{"compound": "monoclinic C10H22N2O", "space_group": "C2/c, #15", "method": "r2SCAN+rVV10", "electron band mass [m0]": 0.76}